Simulation summary

Q: What does DFT-PBEsol give for C_i (q = 0) in tetragonal AuAl (P4/nmm) (supercell of 32 atoms)?
A: The density of states within about 0.4 eV of the Fermi energy is 0.227 states/eV per atom.

Task: estimate the DFT-PBEsol result for tetragonal Mg3AuZn2 (P4/mmm).
Answer: density of states within about 0.4 eV of the Fermi energy 0.292 states/eV per atom

Q: What does mBEEF give for tetragonal SrRhAl4Si2 (P4/mmm)?
A: The density of states within about 0.4 eV of the Fermi energy is 0.216 states/eV per atom.

Q: What does OFR2 give for monoclinic ordered Fe2Co3Al0.5Ga0.5 (C2/m)?
A: The density of states within about 0.4 eV of the Fermi energy is 0.417 states/eV per atom, the spin polarization around the Fermi energy is -8.28 % and the largest local spin magnetic moment μ_spin is 2.844 μB.

Task: estimate the r²SCAN+SOC result for monoclinic Sc3GeTe2 (C2/c).
Answer: density of states within about 0.4 eV of the Fermi energy 0.404 states/eV per atom

Q: What does optB88-vdW give for cubic ordered Hf0.5Zr0.5Ir2 (F-43m)?
A: The density of states within about 0.4 eV of the Fermi energy is 0.988 states/eV per atom.

Task: estimate the r²SCAN+SOC result for Hf_Sn (q = 0) in orthorhombic HfZrSn (Pnma) (supercell of 24 atoms).
Answer: density of states within about 0.4 eV of the Fermi energy 0.769 states/eV per atom

Q: What does DFT-PBEsol give for V_Ti (q = 0) in trigonal TiWP2 (P-3m1) (supercell of 36 atoms)?
A: The density of states within about 0.4 eV of the Fermi energy is 0.467 states/eV per atom.

Q: What does N12 give for Ta6Co7 (R-3m)?
A: The density of states within about 0.4 eV of the Fermi energy is 1.196 states/eV per atom.

Task: estimate the DFT (LDA) result for tetragonal Ca6Cu2N4SO (I4/mmm).
Answer: density of states within about 0.4 eV of the Fermi energy 0.458 states/eV per atom

Task: estimate the hybrid DFT (HSE06) result for Sn_Zn (8-fold site) in hexagonal BaMg6Zn4 (P-6m2) (substituted fraction x = 1/12).
Answer: density of states within about 0.4 eV of the Fermi energy 0.331 states/eV per atom

Q: What does WC give for orthorhombic Cu4MnNiGe2S8 (Amm2)?
A: The density of states within about 0.4 eV of the Fermi energy is 0.402 states/eV per atom, the spin polarization around the Fermi energy is 0.55 % and the largest local spin magnetic moment μ_spin is 4.255 μB.

Task: estimate the rMS-RPBEl result for monoclinic NbW3SSe7 (Pm).
Answer: density of states within about 0.4 eV of the Fermi energy 0.342 states/eV per atom

Q: What does hybrid DFT (HSE06) give for cubic niobium-tin?
A: The density of states within about 0.4 eV of the Fermi energy is 0.960 states/eV per atom.

Task: estimate the DFT-PBEsol result for rhombohedral Ni3CuS8 (R-3) (remark: doubtful: the cells may be in different spin or electronic states, so their differences needn't come from the stated change).
Answer: density of states within about 0.4 eV of the Fermi energy 0.630 states/eV per atom

Q: What does r²SCAN+SOC give for Ga_Al (next to 6 Rh and 2 Ru) in orthorhombic RuRh5Al6 (Immm) (substituted fraction x = 1/12)?
A: The density of states within about 0.4 eV of the Fermi energy is 0.167 states/eV per atom.